Calculated properties

Crystal & Space group & Case & Method & Remark & Result \\
\hline
gas-phase electron-impact dissociative ionization TeI + e⁻ → Te⁺ + I + 2e⁻ & - & - & PBE0-D3(BJ)//ωB97X-D3(BJ) & not checked against measurements & thermochemical threshold at 0 K 10.92 eV \\
W (110), bare & - & inhibitor layer of ethanethiol (bound by EtSH → C2H5S* + ½ H2), surface cell area 1.48 nm², 0.7 molecules nm⁻² & r²SCAN+rVV10 & - & electron work function 4.30 eV \\
gas-phase dissociative electron attachment e⁻ + SiH2(iPr) → SiH2⁻ + iPr & - & - & ωB97M-V//ωB97X-D3(BJ) & not checked against measurements & thermochemical threshold at 0 K 1.33 eV \\
amorphous phase of InGaZnO4 (270 K/ps quench) & - & O atom (bonded to 2 In and 1 Zn; 2.77 Å from the defect) at an O vacancy holding one H (charge +1; as H on metal; the missing O was bonded to 2 In and 1 Ga; nearest metals Ga at 1.9 Å, In at 2.3 Å, In at 2.6 Å, Zn at 2.8 Å and In at 3.1 Å) & r²SCAN & such values missed their lab check; a learned potential made the glass & ¹⁷O quadrupolar coupling constant C_Q 5.68 MHz; asymmetry parameter η of the electric field gradient tensor 0.49 \\
electron-impact polar dissociation of Pt(OAc) gas to OAc⁻ + Pt⁺ & - & - & CCSD(T)//ωB97X-D3(BJ) & not checked against measurements; includes a large, rough spin-orbit shift & thermochemical threshold at 0 K 8.67 eV \\
alpha-quartz silica & - & palladium at an interstitial site, under the most favourable growth conditions for the dopant, Δμ_Pd = 0 eV relative to the elemental phase & r²SCAN with HSE06 band edges & a lower state may be missing; an unsure finite-size correction; not checked against measurements & defect formation energy at the valence band maximum (q = +3) -1.09 eV; defect formation energy at the valence band maximum (q = +2) -1.59 eV \\
Ge(110) covered with hydrogen except at the reacting site & - & band of the antisymmetric Si-H stretch of SiH3 bonded to Si (one mode per cell) at the reacting site after the step Si2H6(g) → Si2H5* + H* (at two bonded surface atoms (bare Ge and bare Ge)), supercell cross-section 1.4 nm² & GGA-PBEsol & not checked against measurements; the product may have lower forms & IR intensity per cell with the field normal to the surface 0.3 km/mol \\
HfO2 in the tetragonal P42/nmc structure with La replacing 12.5% of the cations, charge-balanced by vacancies on 3.12% of the O sites & - & Hf28La4O62 SQS supercell, one configuration, matched to the polar phase's (111) plane at 0% biaxial strain, own lowest-energy orientation & r²SCAN+rVV10 & the tetragonal cell is distorted, and is tetragonal only on average; nearer to cubic than to tetragonal & effective CN of La 7.6; mean bond length at La sites 2.443 angstrom; effective CN of Hf 6.6; mean bond length at Hf sites 2.134 angstrom; effective CN of O 3.3; mean bond length at O sites 2.150 angstrom \\
aqueous conversion of [FeF(OH)(H2O)4] (octahedral, quintet) to [FeF(OH)(H2O)3] (square pyramidal, quintet) & - & H₂O(l) used to balance the equation & LC-ωPBE-D3(BJ)/SMD//B3LYP-D4 with no outer waters & not checked against measurements & standard Gibbs free energy change at 25 °C -8.3 kJ mol⁻¹ \\
zinc blende AlN with Be on 4.17% of the cation sites and Hf on 4.17% of the cation sites & - & stress-free, one quasi-random Al44Be2Hf2N48 cell & DFT-LDA & not checked against measurements & energy relative to the wurtzite-type (B4) structure 58.6 meV per formula unit \\
free pair of neutral sodium and silicon atoms & - & lowest state found, E(AB) − E(A) − E(B) & scalar-relativistic r²SCAN & not checked against measurements & V(r = 0.1 Å) 11449.4 eV; V(r = 0.125 Å) 8041.1 eV; V(r = 0.15 Å) 5941.8 eV; V(r = 0.2 Å) 3533.3 eV; V(r = 0.25 Å) 2233.6 eV; V(r = 0.3 Å) 1479.0 eV \\
amorphous gallium zinc oxide with an atomic Ga:Zn ratio of 1:5 & - & O atom (bonded to 4 Zn; 3.13 Å from the defect) at an O vacancy (charge +2; the missing O was bonded to 4 Zn; nearest metals Zn at 1.9 Å, Zn at 2.4 Å, Zn at 2.7 Å, Zn at 2.8 Å and Ga at 3.1 Å) & HSE06 on r²SCAN geometries & such values missed their lab check; a learned potential made the glass; includes a lasting rearrangement of the glass & ¹⁷O quadrupolar coupling constant C_Q -2.48 MHz \\
gas-phase reaction TiCl3(O2CH) → TiCl3 + O2CH & - & - & ωB97M(2)//PBE0-D3(BJ) & not checked against measurements & enthalpy of bond dissociation at 298 K 393.4 kJ mol⁻¹ \\
interstitial Cu in amorphous Mo2C & - & starting positions at the largest voids, after relaxation, mean over sites & PBEsol on r²SCAN geometries & the same calculation in r2SCAN missed its lab check; a learned potential made the glass; single hops understate the barrier to diffusion & lowest barrier for a single hop 1.49 eV; formation energy of the saddle-point configuration of the lowest-barrier hop, with μ_Cu = E(bulk Cu) 2.60 eV \\
CH3C(C)CH3(ads) → CH3C(C)CH2(ads) + H(ads) on CoAl(110) with mixed Al/Co termination & - & - & harmonic transition-state theory on RPBE//rev-vdW-DF2 & - & decadic logarithm of the forward rate coefficient in s⁻¹ at 200 °C 2.0; decadic logarithm of the forward rate coefficient in s⁻¹ at 300 °C 3.8; decadic logarithm of the forward rate coefficient in s⁻¹ at 400 °C 5.1; base-10 logarithm of the per-site reverse rate constant in s⁻¹ at 300 °C and unit coverages 4.4 \\
RuCl4 + O⁻ channel of DEA to gaseous RuOCl4 & - & - & ωB97M-V//ωB97X-D3(BJ) & not checked against measurements; unsure, as CCSD(T) disagrees; a ground state's spin is unsure & thermochemical threshold at 0 K 1.42 eV \\
RuAl & Pm-3m & He trapped at a vacancy of Al, He next to 7 Al and 7 Ru, one Ru atom moved from its own site to a site of Al & r²SCAN & not checked against measurements; the lone vacancy reconstructs, with one Ru atom moved from its own site to a site of Al & vacancy trapping energy of interstitial helium neglecting zero-point energy (positive when trapping is favorable) 2.99 eV; interstitial He–vacancy binding energy including zero-point energy (positive = attractive) 3.00 eV \\
O-vacancy defect near the interface of an amorphous HfO2 film on amorphous InGa3Zn2O8 & - & at a depth of 2.0 Å in amorphous HfO2 from interface 1, with 3 Hf and 1 Zn nearest neighbors & HSE & one site in one model; shallow levels aren't counted; includes a wider rearrangement of the stack; a lower structure may be missing & most stable charge state over the full EF range of the a-InGa3Zn2O8 bandgap 2 e \\
nitrogen substituting for oxygen in amorphous In2O3 & - & - & DD-PBE0 & a learned potential made the glass; not checked against measurements, and a related check on crystals missed; the sites that gave a value needn't be typical & standard deviation across sites of the reaction energy ΔE for V_O (q = 0) + ½N2 → filled vacancy (q = -1) at EF = E_CBM 0.36 eV; standard deviation across sites of the reaction energy ΔE for V_O (q = +2) + ½N2 → filled vacancy (q = -1) at EF = E_CBM 0.76 eV \\
gas-phase dissociation AcOnBu → CH3CH2CH2CH2OCO + CH3 & - & parent molecule: butyl acetate & B2GP-PLYP-D3(BJ)//ωB97X-D3(BJ) & not checked against measurements & bond dissociation energy at 0 K 3.90 eV \\
the gas-phase reaction GeH3Ph → GeH3 + Ph & - & - & CCSD(T)//PBE0-D3(BJ) & not checked against measurements & enthalpy of bond dissociation at 298 K 367.2 kJ mol⁻¹ \\
hydroxylated m-ZrO2(-111) with 4.5 × 10¹⁴ bridging OH/cm² & - & tetrakis(dimethylamido)hafnium adsorbed on a full inhibitor layer of ethanol (bound by EtOH + OH* → C2H5O* + H2O; 4.5 per nm²), less one molecule per cell,, simulation cell cross-section 1.33 nm² & transition-state theory on optB88-vdW//r²SCAN+rVV10 & not checked against measurements; with estimated vibrations & activation energy of non-dissociative desorption at 250 °C (Arrhenius) 1.22 eV; log10(k_des/s⁻¹) for molecular desorption at 150 °C 8.1; log10(k_des/s⁻¹) for molecular desorption at 250 °C 10.9; log10(k_des/s⁻¹) for molecular desorption at 350 °C 12.8 \\
amorphous HfO2 with 6.7 OH per 100 Å² of surface & - & inhibitor layer of CF3COOH (bound by CF3COOH + OH* → C2O2F3* + H2O), simulation cell cross-section 1.19 nm² & r²SCAN+rVV10 & this method missed its lab check on layers' densities and losses; one patch of a glass that a learned potential made & reaction energy per molecule for raising the grafting density from 0 to 0.8 nm⁻² -0.93 eV; reaction energy per molecule for raising the grafting density from 0.8 to 1.7 nm⁻² -0.96 eV; reaction energy per molecule for raising the grafting density from 1.7 to 2.5 nm⁻² -0.78 eV; reaction energy per molecule for raising the grafting density from 2.5 to 3.3 nm⁻² -0.59 eV; reaction energy per molecule for raising the grafting density from 3.3 to 4.2 nm⁻² -0.20 eV; reaction energy per molecule for raising the grafting density from 4.2 to 5 nm⁻² 0.19 eV \\
bare (100) face of TiN & - & reaction Ru(tmm)(CO)3 → Ru(tmm)(CO)2* + CO* (Ru(tmm)(CO)3 = tricarbonyl(trimethylenemethane)ruthenium) at a full inhibitor layer of 1-hexyne (bound by BuCCH → C6H9* + ½ H2; 5.6 per nm²), simulation cell cross-section 1.78 nm² & optB88-vdW//r²SCAN+rVV10 & not checked against measurements; the inhibitors move aside, over an unknown barrier & reaction energy before product desorption, relative to the separated reactants 1.36 eV \\